Simulation summary

Formula & Space group & Case & Method & Remark & Result \\
\hline
amorphous SiO2 with 4.1 OH per nm² & - & etch step (*O)3SiF + HF(g) + HF(g) → (*O)2SiF2 + *OH + HF(g) (HF breaking the Si-O back bond, with a second HF as the proton's relay), at a site where one Si atom starts bonded to F at 1.59, O at 1.60, O at 1.62, O at 1.63 Å, 1.45 nm² cell & transition-state theory on RPBE//r²SCAN+rVV10 & r2SCAN+rVV10 missed its lab check on barriers; a higher saddle may lie on the way; one patch of a glass that a learned potential made; one site of one small amorphous model; the reference surface relaxed to a lower form; the surface is metastable, as it has a lower form & log10 of the rate constant (s⁻¹) from the adsorbed state at 25 °C -7.0; log10 of the rate constant (s⁻¹) from the adsorbed state at 250 °C 1.0; log10 of the rate constant (s⁻¹) from the adsorbed state at 600 °C 5.3 \\
ScAl & Pm-3m & K migration by the vacancy mechanism, on Al's site, paired with a vacancy of Al & optB86b-vdW on r²SCAN geometries & the same calculation in r2SCAN missed its lab check; the whole cell distorts, so it may depend on the cell's size & E$_a$ for diffusion at constant c$_v$ 2.12 eV \\
gaseous TaF5(NHMe2) & - & name: (dimethylamine)pentafluorotantalum & G0W0@ωB97X-D3(BJ)//ωB97X-D3(BJ) & not checked against measurements & binding energy of occupied level 7, counted from the highest, with levels of like energy grouped 15.2 eV; binding energy of occupied level 8, counted from the highest, with levels of like energy grouped 15.4 eV; binding energy of occupied level 9, counted from the highest, with levels of like energy grouped 16.1 eV; binding energy of occupied level 10, counted from the highest, with levels of like energy grouped 16.3 eV; binding energy of occupied level 11, counted from the highest, with levels of like energy grouped 16.6 eV; binding energy of occupied level 12, counted from the highest, with levels of like energy grouped 16.9 eV \\
F at the Σ27 (115)[1-10] symmetric tilt grain boundary in fcc Cu & - & substituting for Cu, 3.01 solute atoms per nm² & DFT-r2SCAN & may depend on the cell's size; the solute changed the boundary's structure & closest F-Cu approach 2.03 angstrom; nearest-neighbor F-F distance (shortest) 2.53 angstrom; QTAIM (Bader) atomic charge of the F solute -0.74 e; Δδ$_n$ (normal expansion, relative to clean GB) -0.02 angstrom \\
orthorhombic TiSi (titanium monosilicide) & Pnma & Cu atom occupying a Ti lattice site, element-rich limits at μ$_i$ = μ$_i$(pure element) or where a vacancy formation energy reaches zero, other compounds neglected & DFT-r2SCAN & not checked against measurements & Cu impurity formation energy in the Ti-rich limit, referenced to bulk Cu 3.11 eV; Cu impurity formation energy in the Si-rich limit, referenced to bulk Cu 1.50 eV \\
amorphous-phase In$_2$O$_3$ & - & H atom (of a hydroxyl; nearest O at 0.967 and 2.27 Å; its O has In at 2.23 Å (which has 7 O), In at 2.24 Å (6 O), In at 2.52 Å (5 O)) at interstitial H (charge -1; as a hydroxyl; nearest metals In at 2.5 Å, In at 2.7 Å, In at 2.9 Å, In at 2.9 Å and In at 3.1 Å) & HSE06 on r²SCAN geometries & such values missed their lab check, which had only other elements; a learned potential made the glass; the structure isn't a minimum in HSE06; it may ionize in a larger cell; metals trap two of the electrons, and in HSE06 such forms are almost never as stable as charge +1 & C_Q (e²qQ/h) of ²H 0.305 MHz; electric field gradient asymmetry parameter 0.03 \\
gaseous Fe(dmbd)(CO)2 & - & name: dicarbonyl(2,3-dimethylbutadiene)iron & binary-encounter-Bethe (BEB) theory on G0W0 levels//ωB97X-D3(BJ) & not checked against measurements; a ground state's spin is unsure & maximum of the total ionization cross section σ$_{ion}$(E) for electron collisions 26.5 Å²; electron energy at the peak of the ionisation cross section 82 eV \\
InP & F-43m & Be on In's site at the P core of the perfect 60° dislocation, Burgers vector 1/2⟨110⟩, line along ⟨110⟩, glide plane (111), core structure: glide set, with a 5/7 ring and a single period, one defect per 16.7 Å of line & DFT-r2SCAN & this method missed its lab check in Si; includes the potential of a charged line, which depends on the cell & defect–dislocation binding energy at E$_F$ = E$_V$ + 0.53 eV, positive for attraction 0.71 eV; defect–dislocation binding energy at E$_F$ = E$_V$ + 0.89 eV, positive for attraction 0.21 eV \\